Simulation summary

gas-phase reaction ZnMe(iBu) → ZnMe + iBu | PBE0-D3(BJ) | initial-state Zn-C bond length for the ligand that is lost: 1.944 angstrom | total Wiberg-Mayer bond index to the leaving ligand: 0.54 | reciprocal of the compliance constant of the bond that breaks: 213 N/m | Σq_Bader over the atoms of the leaving ligand, reactant state: -0.39 e | vertical electronic dissociation energy (unrelaxed fragments): 329 kJ/mol
sinoite (Si2N2O), silicon vacancy defect (VSi), spin-polarized, total moment 1 μB at charge state +1 and 0 μB at charge state 0 | hybrid DFT (HSE06) (remark: such values missed their lab check) | free-to-bound emission linewidth at 0 K (electron capture in charge state +1): 0.66 eV
bare Rh(111), ordered monolayer of the thiol C18H38S (R-SH → RS* + ½ H2, R = octadecyl), 5.36 molecules per nm², 1 per cell | optB88-vdW on rev-vdW-DF2 geometries (remark: this kind of calculation missed its lab check; such changes were mostly too negative; noisy by about 0.05 eV) | Φ_coated − Φ_uncoated: -1.98 eV
wurtzite-type Al0.75Sc0.25N with calcium substituted on 4.17% and zirconium on 4.17% of the cation sites, zero stress, single Al32Sc12Zr2Ca2N48 SQS, monodomain state | DFT (LDA) (remark: the same calculation in r2SCAN+rVV10 missed its lab check) | piezoelectric coefficient d33: 24.6 pm/V | piezoelectric coefficient d31: -9.2 pm/V | piezoelectric coefficient d15: -3.4 pm/V | substrate-clamped piezoelectric response d33,f along c: 12.51 pm/V
[Sn(NH3)(H2O)5]²⁺ in aqueous solution, pentagonal pyramidal, singlet | ωB97M-V/SMD//B3LYP-D4 with 12 explicit outer waters | net intrinsic atomic orbital charge of the outer-sphere water molecules: 0.45 e
LiTaO3 (space group R3c), LiNbO3-type structure, in tension along [0001], other stresses relaxed | DFT (r2SCAN) | stored elastic energy at 1% elongation: 0.8 meV/atom | stored elastic energy at 2.5% elongation: 4.8 meV/atom | stored elastic energy at 5% elongation: 18.9 meV/atom | stored elastic energy at 7.5% elongation: 41.8 meV/atom | stored elastic energy at 10% elongation: 72.6 meV/atom | stored elastic energy at 12.5% elongation: 110.0 meV/atom
hydroxylated hexagonal La2O3(0001), with 10.0 OH per nm², reaction O-Hf(C5H5)(NMe2)2* + H2O → O-Hf(C5H5)(NMe2)(OH)* + HNMe2 (co-reactant's ligand exchange; following O-H* + HfCp(NMe2)3 → O-Hf(C5H5)(NMe2)2* + HNMe2; the grafted Hf is bonded to one O and one OH of the surface), 1.20 nm² cell | HSE06-D3(BJ)//r²SCAN+rVV10 (remark: r2SCAN+rVV10 missed its lab check on barriers; includes a rearrangement after desorption; the barrier may be largely the molecule's release from another site) | overall barrier height, largest energy difference between any state and a later, higher one, counting desorption: 0.27 eV
Ru vacancy at the Al-terminated Ru2Al3(101) surface (Os2Al3 structure), non-reconstructed surface, lowest-γ termination | DFT (PBEsol) (remark: the same calculation in r2SCAN missed its lab check on pure metals' adatoms; its lowest form is Al vacancy plus Al on Ru's site; a lower path may exist; this ideal face wouldn't be stable in equilibrium; uses lower magnetic states in which it wasn't relaxed) | Em (⊥ [010]): 3.61 eV | effective diffusion barrier across [010], formation energy plus migration barrier, stoichiometric crystal at 300 °C: 4.67 eV | migration energy perpendicular to [010] referenced to the lowest metastable state on the path: 3.61 eV
*CCHCH2CH(O)CHC → *CCHCH(O)CH2CC + *H over W(110) | harmonic transition-state theory on optB88-vdW//rev-vdW-DF2 (remark: the same calculation in rev-vdW-DF2 missed its lab check on barriers) | log10 of the rate constant of the forward reaction in s⁻¹ at 200 °C: 7.8 | log10 of the rate constant of the forward reaction in s⁻¹ at 300 °C: 8.7 | log10 of the rate constant of the forward reaction in s⁻¹ at 400 °C: 9.4 | common logarithm of the rate constant of the back reaction in s⁻¹ per site, at 300 °C and unit coverages: 0.6
zinc-blende GaAs, hydrogen–hydrogen defect pair (H_i–H_i), charge 0, Cs but nearly D2d symmetry, local vibrational mode: the highest of 4, mainly a stretch of H-H | DFT (r2SCAN) | ν_harm: 4127 cm⁻¹ | harmonic vibrational frequency (64-site supercell, single k-point): 4142 cm⁻¹ | harmonic wavenumber with deuterium substituted for both of the defect's hydrogen atoms: 2919 cm⁻¹
polar orthorhombic (Pca21) HfO2 with La on 12.5% of the cation sites and Nb on 12.5% of the cation sites, stress-free, one quasi-random Hf24La4Nb4O64 cell, uniform polarization reversal with the polar and spacer layers swapping roles | r²SCAN+rVV10 (remark: this method missed its lab check; real films switch at far lower fields) | forward-switching intrinsic Ec, from the steepest gradient of the energy–polarization path: 5.2 MV/cm | Ec,int from the path's maximum slope, backward direction: 8.5 MV/cm
amorphous In-Ga-Zn oxide (In:Ga:Zn = 2:1:1), In atom (bonded to 6 O; 3.93 Å from the defect) at interstitial H (charge +1; as a hydroxyl; nearest metals In at 2.6 Å, In at 2.7 Å, In at 2.7 Å, Zn at 2.8 Å and Ga at 3.2 Å) | HSE06 on r²SCAN geometries (remark: such values missed their lab check, which had only other elements; a learned potential made the glass) | C_Q (e²qQ/h) of ¹¹⁵In: 211 MHz
amorphous HfO2 with 6.7 OH per nm², p-toluidine adsorbed, 1.19 nm² cell, gas at 10 Pa | transition-state theory on HSE06-D3(BJ)//r²SCAN+rVV10 (remark: not checked against measurements; one patch of a glass that a learned potential made) | log10 θ_mol,eq (fractional, non-reactive) at 250 °C: -0.1
adsorbed SiBr2Cl2 on Si-terminated tetragonal WSi2(112) | r²SCAN+rVV10//rev-vdW-DF2 (remark: the same calculation in rev-vdW-DF2 missed its lab check) | Ead (negative = bound): -0.50 eV | energy of formation from HCl(g), SiH4(g), HBr(g) and H2(g): -3.71 eV
Si(111):H, reaction Si2H6(g) + H* → Si2H5* + H2(g) (exchange with a surface group; the molecule's Si atom gives one of its own H atoms to the leaving group, and takes the surface's) at a surface Si atom, cell area 1.15 nm² | transition-state theory on HSE06-D3(BJ)//r²SCAN+rVV10 (remark: not checked against measurements) | log10 of the gas-surface reaction rate per available site (s⁻¹) at a reactant partial pressure of 1 Torr and 400 °C: -9.2 | log10 of the gas-surface reaction rate per available site (s⁻¹) at a reactant partial pressure of 1 Torr and 600 °C: -6.0 | log10 of the gas-surface reaction rate per available site (s⁻¹) at a reactant partial pressure of 1 Torr and 800 °C: -3.9 | log10 of the gas-surface reaction rate per available site (s⁻¹) at a reactant partial pressure of 1 Torr and 1000 °C: -2.4 | base-10 logarithm of the forward reaction rate constant (s⁻¹) from the adsorbed complex at 400 °C: -1.8 | base-10 logarithm of the forward reaction rate constant (s⁻¹) from the adsorbed complex at 600 °C: 1.8
a-SiO2 with 4.1 surface OH sites per nm², band of the bend of OH bonded to Si (mixed with the rock of CH3 bonded to N; 2 modes per cell) at the reacting site after the step O-H* + O-Hf(C5H5)(NMe2)2* → (O)2Hf(C5H5)(NMe2)* + HNMe2 (earlier: HfCp(NMe2)3 binds at O-H and loses NMe2 as HNMe2), 1.5 nm² surface cell | DFT (PBEsol) (remark: not checked against measurements; one small patch, and a learned potential made the glass; the product may have lower forms) | IR intensity per cell with the field normal to the surface: 48 km/mol
gas-phase dissociative ionization e⁻ + AsMe → As + CH3⁺ + 2 e⁻ | r²SCAN-D4//ωB97X-D3(BJ) (remark: not checked against measurements) | thermodynamic threshold (T = 0 K): 12.48 eV
one H2 molecule on free-standing pristine monolayer h-BN, at its physisorption site | HSE06-D3(BJ) on r²SCAN+rVV10 geometries | calculated E_LUMO − E_HOMO at Γ (72 sheet atoms per periodic cell): 5.67 eV
monoclinic ZrO2(-111), hydroxylated (4.5 bridging OH per nm²), tricarbonyl(trimethylenemethane)ruthenium adsorbed on a full inhibitor layer of butanal (bound by butanal + H* → C4H9O*; 3.0 per nm²), less one molecule per cell,, surface cell area 1.33 nm², p = 10 Pa | transition-state theory on HSE06-D3(BJ)//r²SCAN+rVV10 (remark: not checked against measurements; with estimated vibrations) | log10 θ_mol,eq (fractional, non-reactive) at 250 °C: -4.6
gas-phase dissociation AlMe2(OMe)⁻ → AlMe(OMe) + CH3⁻ | ωB97M-V//ωB97X-D3(BJ) (remark: not checked against measurements; the ion is at best metastable) | fragmentation energy at 0 K: 3.36 eV
otherwise H-covered Ge(001)-2×1, reaction Br* + H* → HBr(g) (recombinative desorption) at neighbouring atoms of two dimers in one row (Ge-Br and Ge-H), 2.56 nm² cell | rev-vdW-DF2//r²SCAN+rVV10 (remark: not checked against measurements) | overall reaction energy, products separated: 2.10 eV
the aqueous equilibrium [In(H2O)6]³⁺ + C3H5NO2S²⁻ ⇌ [In(C3H5NO2S)(H2O)4]⁺ + 2 H2O, ligand, in any protonation state: L-cysteinate | ωB97M-V/SMD//B3LYP-D4 with 12 explicit outer waters (remark: this method missed its lab check; the method's mean absolute error on like measurements is 1.8 log units) | log10 of the association constant at 25 °C: 19.1 | standard Gibbs free energy change for the reaction at 25 °C: -109.1 kJ/mol
pristine Ru(0001), reaction WF6 → WF5* + F*, surface cell area 1.01 nm² | r²SCAN+rVV10 (remark: not checked against measurements) | reaction energy to the adsorbed products relative to the separated reactants (annealed surface): -1.63 eV
second transition state in the aqueous oxidation of the Si-Si bond of Si(OH)3-SiH3 (a cluster model of silicon) by HO2⁻, 6 further explicit waters, etchant at 1 mol/L, multistep oxidation; at this point: Si-O forms, Si-Si breaks, O-O breaks and H transfer | ωB97M-V/SMD//B3LYP-D4 | Si–Si(leaving group) Wiberg bond index: 0.63 | intrinsic atomic orbital partial charge on the central silicon atom: 1.63 e | partial charge on the leaving silicon from intrinsic atomic orbital analysis: 0.27 e